DFT results

TiPdSi$_2$ in Pmc2$_1$ by PET-OMAD-S (machine-learned potential) -> energy of formation -0.6 eV per atom
indium(II) sulfide (InS) in P6$_3$/mmc, ultrathin sheet, 3 layers by revPBE+D3(BJ) -> ionization potential 5.9 eV